Computed values

crystal, method, Hirshfeld charge on the Ir in the product [e]
the gas-phase oxidative addition Ir(EtCp)(CO) + NH3 → IrH(EtCp)(NH2)(CO), ωB97X-D3(BJ), 0.17
gas-phase oxidative addition Ir(C2H4)Cp + HBr → IrH(C2H4)CpBr, ωB97X-D3(BJ), 0.18